Calculated properties

With r²SCAN+rVV10, we obtain for sulphuryl chloride (Fdd2) a formation enthalpy of -0.9 eV per atom. Calculations on CoNi2TeO6 (R3) with r²SCAN+U yield a formation enthalpy of -1.3 eV per atom. With PBEsol, Reuss's bound at 300 K, we obtain for ThNiSi2 (Cmcm) a Reuss-averaged bulk modulus at 300 K (PBEsol) of 142 GPa. With DFT (r2SCAN), we obtain for potassium carbodiimide (C2/m) a ρ of 2.19 g/cm^3, an energy above the lowest-energy combination of other phases of -161 meV/atom and a cohesive energy (E_coh) of 4.38 eV per atom. With hybrid DFT (HSE06), we obtain for BaCs3F5 (P-6m2) a calculated minimum vertical gap between the valence and conduction bands of 7.43 eV. Calculations on Ir2BaC (P4/mmm) with DFT (r2SCAN) yield a net magnetization of 0.0 μB/atom. Calculations on Sc2In (P63/mmc) with DFT (r2SCAN) yield a site magnetic moment (max.) of 0.42 μB, a volume magnetization μ0M of 0.16 T and a magnitude of the spin polarization at the Fermi level of 81 %. Calculations on Al2CuKSeS3 (Ama2) with r²SCAN+rVV10 yield a net magnetization of 0.0 μB/atom. Calculations on CaLiCl3 (C2/m) (temperature: 300) with Boltzmann equation in PET-MAD, on a structure that the potential relaxed and DFT didn't yield a mean lattice thermal conductivity κL at 300 K (BTE, machine learning potential) of 1.38 W/(m·K), a largest principal value of the lattice thermal conductivity tensor at 300 K (machine learning interatomic potential, phonon BTE) of 2.03 W/(m·K), a phonon thermal conductivity κph in the direction where it is lowest, from the Boltzmann equation with an ML potential at 300 K of 0.92 W/(m·K), a MLIP-based Boltzmann-transport lattice thermal conductivity anisotropy (highest/lowest direction) at 300 K of 2.20, a mean phonon thermal conductivity κph at 300 K for isotopically pure material (Boltzmann transport, machine-learned force field) of 1.40 W/(m·K) and a mode-averaged relative phonon linewidth ⟨Γ/ω⟩ (MLFF + BTE, 300 K) of 4.7 %. Calculations on BePt3Li2 (P-3m1) with DFT (r2SCAN) yield a formation enthalpy of -0.6 eV per atom. Calculations on TaCu2KS4 (P2) with r²SCAN+rVV10 yield a calculated band gap of 2.3 eV. With hybrid DFT (HSE06), we obtain for CsCd(NO2)3 (R3) a calculated minimum vertical gap between the valence and conduction bands of 4.29 eV. Calculations on bismuth oxysulfide (Pnnm) with r²SCAN+rVV10, averaged at 300 K yield a ⟨mh*⟩ of 1.04 m_0. With DFT (r2SCAN), we obtain for RhNbSb (Pnma) a net magnetization of 0.0 μB/atom. Calculations on Ga3O3(AsO4) (R3m) with DFT (r2SCAN) yield an average electron effective mass of 0.31 m_0. Calculations on PtSiS (Pca21) with DFT (r2SCAN) yield an average volume per atom of 16 Å³ per atom. Calculations on In6MgCa (Fm-3m) with r²SCAN, from the optical spectrum yield a Drude plasma frequency of 7.62 eV. With r²SCAN+rVV10, we obtain for Sn3Th3La2C (P63/mcm) an average volume per atom of 28 Å³ per atom. Calculations on C14 Mg2Er with DFT (r2SCAN) (remark: 4f moments left out) yield a net magnetization of 0.0 μB/atom. Calculations on PtThSi (I41md) with rev-vdW-DF2 yield a formation enthalpy of -1.2 eV per atom. Calculations on MgPo6Te2 (P4/nmm) with DFT (r2SCAN) yield a calculated band gap of 0.0 eV. Experiment gives ScAlO3 (Pnma) a shear modulus of 140 GPa (perovskite, isotropic aggregate). With DFT (r2SCAN), we obtain for ScAlO3 perovskite (Pnma) a shear modulus G of 132 GPa and an E of 331 GPa. Calculations on RuThBN (P4/nmm) with DFT (r2SCAN) yield a net magnetization of 0.0 μB/atom. With DFT (r2SCAN), we obtain for In2TcTi2Li (P4/mmm) an average volume per atom of 17 Å³ per atom.